Computed values

r2SCAN+D3(BJ) gives S6 Sb8 Se5 Te1 (space group Pm) an average distance from Se to the nearest atom of 2.660 Å and an average distance from Te to the nearest atom of 2.817 Å.

DFT (PBEsol) predicts that the (010) surface of Ge3 Ni1 Pt5 Si1 (space group Amm2) (slab thickness = 5.2 Å) has a mean nearest-neighbor separation of 2.409 Å, a slab thickness between the outermost nuclei of 3.437 Å and a minimum interatomic distance of 2.272 Å.

r2SCAN meta-GGA predicts that the (0001) surface of Ag (space group R-3m) (slab thickness = 4.9 Å) (remark: doubtful) has a density of electronic states g(E) within roughly 0.2 eV on either side of the Fermi level of 0.289 states/eV per atom.

DFT (PBE) predicts that indium-site tin in In2 P1 Sb1 (space group P-4m2) (x_Sn = 12.5%) has an a of 4.478 Å, a cell length c of 6.320 Å, a mean distance between the dopant and its 4 nearest neighbours of 2.774 Å and a lattice volume change on a per-atom basis of 1.434 %.

DFT (PBEsol) predicts that a neutral mercury antisite on the cadmium site (site 3 of 3) in Cd3 Hg1 S4 (space group P3m1) (32-atom supercell) has an average nearest-neighbor outward relaxation at the defect site of 0.019 Å and a greatest distance moved by any host atom of 0.029 Å.

DFT (PBEsol) gives As2 Ga6 P3 Sb1 (space group P3m1) a calculated energy of the lowest unoccupied state relative to the highest occupied state of 0.000 eV.

DFT-LDA predicts that molybdenum-site bismuth (site 3 of 4) in Mo4 S5 Se1 Te2 (space group P3m1) (x_Bi = 25%) (remark: doubtful) has a total spin magnetic moment of the cell of 0.136 μ_B and a maximum spin magnetic moment on a single atom of 0.037 μ_B.

PET-OMat-S (machine-learned potential) gives a neutral tin antisite on the germanium site in Ge1 Si5 Sn2 (space group Amm2) (32-atom cell, μ_i = μ_i(pure element)) a defect formation energy of 0.53 eV.

MACE-MPA-0 (machine-learned potential) gives the (11-20) surface of Al1 Ti1 (space group P-6m2) (slab thickness = 4.3 Å) a surface energy γ of 1.56 J m⁻².

rev-vdW-DF2 gives the (100) surface of Au3 Pd2 (space group C2/m) (slab thickness = 4.0 Å) (remark: doubtful) a density of electronic states g(E) within roughly 0.2 eV on either side of the Fermi level of 0.662 states/eV per atom.

DFT (PBE) predicts that a thin (110)-oriented layer of Al1 Ru1 (roughly 11 Å in thickness, outermost Al sites occupied by Ge) has an E_vac − E_F of 4.66 eV.

PET-OMat-S (machine-learned potential) gives the (100) surface of Ru2 Si2 Y1 (space group I4/mmm) (slab thickness = 8.3 Å) a surface energy γ of 2.17 J m⁻².

DFT (PBEsol) gives S substituting for N in gamma-Ge3N4 (space group Fd-3m) (1 in 16) an a of 8.364 Å, a mean distance between the dopant and its 4 nearest neighbours of 2.316 Å and a lattice volume change on a per-atom basis of 4.964 %.

DFT (PBE) gives cadmium-site silver (site 2 of 2) in Cd2 O8 S1 Se1 (space group Pm) (1 out of 4) (remark: doubtful) a total spin magnetic moment of the cell of 0.333 μ_B and a maximum spin magnetic moment on a single atom of 0.147 μ_B.

PET-OMat-S (machine-learned potential) gives Nb5W3C8 (space group I4/mmm) a bulk modulus B of 315 GPa.

rVV10 predicts that tellurium-site iodine in Se2 Te2 V1 W1 (space group P-6m2) (1 out of 8) has a substitution energy of -0.45 eV.